First-principles data

| Crystal | Symmetry | Method | Remark | ΔH_mix relative to AuCu3 (Pm-3m) and AuAg3 (Pm-3m) [meV/atom] |
|---|---|---|---|---|
| AuCuAg2 | P4/mmm | WC | doubtful: it includes the strain energy of another functional's geometry | 54.83 |